When spinel sodium tungstate is calculated with HSE06, the formation enthalpy is -2.16 eV per atom. Experimentally, Na2WO4 (Fd-3m) has a formation enthalpy of -370.2 kcal/mol (298 K).

We ran HSE06+D3 on monoclinic AuIn11Se36Si12 (C2, No. 5) and found that its formation enthalpy is -0.56 eV per atom.